First-principles data

formula; symmetry; method; remark; incompressibility [GPa]
Pt2MnNb; I4/mmm; SevenNet-l3i5 (machine-learned potential); not the ground state; 197
tungsten diarsenide; P63/mmc; DFT-HSE06; -; 129
Cu2Au; Immm; DFT-PBEsol; -; 170
W2NbTa3C3; P3m1; DFT-PBEsol; -; 285
SrLi3; Pm-3m; DFT-PBEsol; -; 13
Rb4SeSO6; P3m1; DFT-PBEsol; -; 26
Cs3LaIn2S6; Cm; DFT-PBEsol; -; 42
AlTlZnSeTe3; P1; DFT-PBEsol; -; 32
Sr6SeSTe4; C2/m; MACE-MPA-0 (machine-learned potential); -; 35
BaAsH; R3m; PET-MAD-S 1.6 (machine-learned potential); -; 33
Ga5P2Sb3; Imm2; PET-MAD-S 1.6 (machine-learned potential); -; 58
Al7P4As2Sb; R3m; PET-OMat-S (machine-learned potential); -; 71
MgNb2B6; P6/mmm; PET-OMat-S (machine-learned potential); -; 218
Bi4AlIn3; P-4m2; PET-OMat-S (machine-learned potential); -; 32
AuIn4Sb2As3; Imm2; DFT-PBEsol; -; 53
Cd2Pt; Cmcm; PET-OMAD-S (machine-learned potential); -; 121